Calculated properties

At the PBEsol ΔSCF on r²SCAN+rVV10 geometries level, a surface Co atom (bonded to 9 Co, and to N of the adsorbate; 0.2 Å above the adsorbate-free surface's top heavy atom) beside the adsorbed product of the step aniline → NHPh* + H* (aniline dissociates at a bond to H) on bare Co(0001) (coverage 1.19 per nm²) (remark: its lab check passed, but had no case like this; its calibration, in a metal, may not carry over; the product may have lower forms; about the mean of a spin-split line) shows a Co 2p3/2 core-level binding energy relative to EF (calibrated against one experimental peak) of 778.26 eV.